VOCl, sheet / HSE06 hybrid DFT (remark: doubtful: this k-mesh is coarse for a metal) / electron affinity 4.70 eV
tungsten disulfide, two-dimensional crystal, both in-plane lattice constants changed by +2% / DFT (PBE) / electron affinity 4.22 eV
GeBi2STe3, two-dimensional crystal / DFT (PBE) (remark: doubtful) / electron affinity 5.25 eV
indium monosulfide, two-dimensional crystal, in-plane uniaxial ε = +0.8%, ⊥ shortest lattice translation / HSE06+D3(BJ)-ATM / electron affinity 4.18 eV
tin monosulfide, two-dimensional crystal / LAK (remark: doubtful) / electron affinity 4.20 eV
Pt3TeSSe4, sheet, +0.8% uniaxial strain along a shortest lattice vector / SCAN (remark: doubtful) / electron affinity 4.57 eV
boron arsenide, two-dimensional crystal / r2SCAN+rVV10 / electron affinity 4.13 eV
chromium(III) chloride, two-dimensional crystal, both in-plane lattice constants changed by +1.5% / DFT-LDA / electron affinity 5.08 eV
ordered Hg0.5Zn0.5Cl2, two-dimensional crystal, in-plane uniaxial ε = +3%, ⊥ shortest lattice translation / PBE+D3 / electron affinity 5.04 eV
bismuth chloride, two-dimensional crystal, both in-plane lattice constants changed by -2.4% / PBEsol+D3 / electron affinity 4.17 eV
ordered SnSe0.5Te0.5, two-dimensional crystal / rev-vdW-DF2 / electron affinity 3.83 eV
AgP2BiS6, two-dimensional crystal, constrained to the AgP2BiSe6 lattice / DFT (PBE) (remark: doubtful: a control may not isolate what it is meant to, or may not be quite as described) / electron affinity 4.44 eV
lithium tetrabromogallate, two-dimensional crystal / DFT (PBE) / electron affinity 4.90 eV
tungsten dioxide, two-dimensional crystal / r2SCAN meta-GGA / electron affinity 5.18 eV
GaTe, sheet, on the lattice of GaSe / DFT (PBEsol) / electron affinity 3.66 eV
Ga4Se3S, sheet, +1% biaxial strain in its plane / DFT (PBEsol) / electron affinity 3.97 eV
PtPdSe2S2, two-dimensional crystal / AM05 / electron affinity 4.31 eV
ordered WSe1.5Te0.5, two-dimensional crystal / DFT (PBE) (remark: doubtful) / electron affinity 3.35 eV
ordered W0.5Mo0.5Te2, two-dimensional crystal / HSE06@PBE / electron affinity 3.34 eV
HAlO2, sheet, +2.4% uniaxial strain in its plane, at right angles to a shortest lattice vector, other dimensions held / revPBE / electron affinity 1.12 eV
indium gallium selenide InGaSe3, two-dimensional crystal, in-plane uniaxial ε = +2%, ⊥ shortest lattice translation / DFT-LDA (remark: doubtful) / electron affinity 6.15 eV
Ga3P3H2, sheet / HSE06@PBE (remark: doubtful) / electron affinity 1.74 eV
Sn3PbO4, sheet, +0.8% uniaxial strain in its plane, at right angles to a shortest lattice vector / optB86b-vdW (remark: doubtful) / electron affinity 2.94 eV
SnPtS2Se2, two-dimensional crystal / rev-vdW-DF2 (remark: doubtful) / electron affinity 4.64 eV
Ge2PtS3Se3, sheet / r2SCAN meta-GGA (remark: doubtful) / electron affinity 5.01 eV
InGe2SbS5, two-dimensional crystal / AM05 (remark: doubtful) / electron affinity 4.66 eV
Sn2PtSSe5, two-dimensional crystal, both in-plane lattice constants changed by +3% / DFT (PBEsol) (remark: doubtful) / electron affinity 4.83 eV
In6Se5S, two-dimensional crystal / DFT (PBEsol) (remark: doubtful) / electron affinity 4.41 eV
WSSe, two-dimensional crystal / HSE06@PBE / electron affinity 3.37 eV
tin platinum sulfide SnPtS4, two-dimensional crystal / DFT (PBEsol) / electron affinity 4.97 eV
HfSSe, sheet / DFT-LDA / electron affinity 5.32 eV
BeSiCSe, two-dimensional crystal, constrained to the BeSiCTe lattice / PBE+D3(BJ) (remark: doubtful) / electron affinity 4.04 eV